DFT results

Y3ScO6 [Ia-3] by r²SCAN → mass density 4.79 g cm⁻³, signed distance to the hull of all other phases (positive above) 29 meV atom⁻¹, cohesive energy per atom 7.19 eV per atom
LiLaNH [P3m1] by r²SCAN → mass density 4.04 g cm⁻³, cohesive energy per atom 3.98 eV per atom
NbGa2 [Pnma] by r²SCAN → mass density 8.01 g cm⁻³, signed distance to the hull of all other phases (positive above) 0 meV atom⁻¹, cohesive energy per atom 4.41 eV per atom, DOS(E_F) 0.33 per eV per atom
zinc blende silver monoiodide by r²SCAN → mass density 5.48 g cm⁻³, signed distance to the hull of all other phases (positive above) -81 meV atom⁻¹, cohesive energy per atom 2.37 eV per atom [observed: density 5.688 g/cm³ (miersite, sphalerite type, 298 K, X-ray diffraction); AgI (phase not stated): cohesive energy 108 kcal/mol]